Computed values

When a surface Al atom (bonded to 3 O, and to F of the adsorbate; 0.2 Å above the adsorbate-free surface's top heavy atom) beside intact adsorbed hexafluorobutadiene on clean α-Al2O3(0001) slab (coverage 0.73 per nm²) is calculated with r2SCAN on r2SCAN+rVV10 geometries, the Bader charge of Al (ground state) is 2.48 e and the Bader charge of Al (with the core hole, counting its charge) is 2.96 e.